Computed values

1. first intermediate (IM1) of the aqueous TiF$_3$-OTi(OH)$_3$ + HCl reaction (Ti–O cleavage, TiO$_2$ cluster model), 3 further explicit waters, etchant at 1 mol/L, its parts already together, a path on which the metal first binds the new group; at this point: with the bond whole and a new group other than water on the metal: ωB97M-V/SMD//B3LYP-D4 Ti–O(leaving group) Wiberg bond index 1.16, partial charge on the central Ti from IAO population analysis 1.54 e, IAO partial charge of the leaving oxygen atom -0.71 e, Wiberg bond index (WBI) for the new Ti-Cl bond 0.55
2. C14 Laves phase Ru$_2$Zr, r2SCAN-relaxed structure: r2SCAN + SOC + Boltzmann transport with a constant relaxation time (remark: the same calculation in r2SCAN missed its lab check on Hall coefficients for a constant mean free path; the mean Hall coefficient's sign depends on the scattering that is assumed) weak-field ordinary Hall coefficient at 295 K with the magnetic field along the a axis -0.227 ×10⁻¹⁰ m³/C, ordinary Hall resistivity per unit field ρ$_H$/B at 295 K for weak B along c (negative for electron-like conduction) -4.13 ×10⁻¹⁰ m³/C, 295 K ordinary Hall coeff. (low field, avg. over directions, − for electrons, + for holes) -1.53 ×10⁻¹⁰ m³/C